r2SCAN predicts that a neutral Cd monovacancy (site 2 of 2) in Cd2YSbO6 (R3) (supercell size: 40 atoms) has an avg. 1NN radial relaxation around the defect (+ outward, − inward) of 0.168 Å and a largest displacement magnitude among host-lattice atoms of 0.198 Å. r²SCAN+D3(BJ) gives neutral antisite Hf on the Ti sublattice in TiHfS2Se2 (C2/m) (supercell size: 36 atoms) an avg. 1NN radial relaxation around the defect (+ outward, − inward) of 0.077 Å and a largest displacement magnitude among host-lattice atoms of 0.084 Å. r2SCAN gives a neutral Ge vacancy in Ti2Pd9Ge (P4/mmm) (48-atom cell) an avg. 1NN radial relaxation around the defect (+ outward, − inward) of 0.019 Å and a largest displacement magnitude among host-lattice atoms of 0.149 Å. PBEsol predicts that a neutral F monovacancy in MnBaPF (P4/nmm) (supercell size: 32 atoms) has an avg. 1NN radial relaxation around the defect (+ outward, − inward) of -0.034 Å and a largest displacement magnitude among host-lattice atoms of 0.197 Å. r²SCAN+D3(BJ) predicts that neutral antisite S on the Se sublattice (site 2 of 4) in Pt2TaS2Se4 (P3m1) (supercell size: 36 atoms) has an avg. 1NN radial relaxation around the defect (+ outward, − inward) of -0.052 Å and a largest displacement magnitude among host-lattice atoms of 0.058 Å. r2SCAN predicts that a neutral Na vacancy in CsNaHgS2 (C2/m) (30-atom cell) has an avg. 1NN radial relaxation around the defect (+ outward, − inward) of 0.153 Å and a largest displacement magnitude among host-lattice atoms of 0.251 Å. r²SCAN+D3(BJ) predicts that neutral antisite Zr on the Hf sublattice (site 1 of 3) in Zr2Hf3SSe9 (P3m1) (supercell size: 45 atoms) has an avg. 1NN radial relaxation around the defect (+ outward, − inward) of 0.020 Å and a largest displacement magnitude among host-lattice atoms of 0.028 Å. r2SCAN predicts that neutral antisite La on the Pd sublattice in LaPd2O4 (lanthanum palladium oxide) (I41/a) (supercell size: 28 atoms) has an avg. 1NN radial relaxation around the defect (+ outward, − inward) of 0.302 Å and a largest displacement magnitude among host-lattice atoms of 0.348 Å. r²SCAN+rVV10 predicts that a neutral S monovacancy (site 3 of 4) in ZrMoS4 (zirconium molybdenum sulfide) (P-3m1) (supercell size: 48 atoms) has an avg. 1NN radial relaxation around the defect (+ outward, − inward) of 0.026 Å and a largest displacement magnitude among host-lattice atoms of 0.184 Å. r2SCAN gives a neutral Si monovacancy (site 2 of 8) in TiPt4Pd3Si8 (titanium platinum palladium silicide) (Pm) (supercell size: 32 atoms) an avg. 1NN radial relaxation around the defect (+ outward, − inward) of 0.005 Å and a largest displacement magnitude among host-lattice atoms of 0.109 Å. r2SCAN predicts that a neutral S monovacancy (site 3 of 4) in K2B2S7 (P-1) (supercell size: 44 atoms) has an avg. 1NN radial relaxation around the defect (+ outward, − inward) of -0.574 Å and a largest displacement magnitude among host-lattice atoms of 1.208 Å. r2SCAN predicts that a neutral Cu monovacancy (next to 3 Ca and 6 In) in CaCuIn intermetallic (P31m) (supercell size: 27 atoms) has an avg. 1NN radial relaxation around the defect (+ outward, − inward) of 0.018 Å and a largest displacement magnitude among host-lattice atoms of 0.156 Å. r2SCAN predicts that neutral antisite vanadium on the W sublattice in Zr2V3W intermetallic (R-3m) (supercell size: 24 atoms) has an avg. 1NN radial relaxation around the defect (+ outward, − inward) of -0.033 Å and a largest displacement magnitude among host-lattice atoms of 0.035 Å. r2SCAN gives a neutral Zn monovacancy (next to 8 Ag and 6 Zn) in RhAg3Zn4 intermetallic (P4/mmm) (supercell size: 32 atoms) an avg. 1NN radial relaxation around the defect (+ outward, − inward) of -0.048 Å and a largest displacement magnitude among host-lattice atoms of 0.107 Å. HSE06 gives a neutral F monovacancy (6-fold site) in Rb4TlF5 (rubidium thallium fluoride) (I4) (supercell size: 40 atoms) an avg. 1NN radial relaxation around the defect (+ outward, − inward) of 0.069 Å and a largest displacement magnitude among host-lattice atoms of 0.358 Å. r2SCAN gives a neutral Pd monovacancy in Ti6PdBi intermetallic (Pm-3) (supercell size: 32 atoms) an avg. 1NN radial relaxation around the defect (+ outward, − inward) of 0.053 Å and a largest displacement magnitude among host-lattice atoms of 0.058 Å.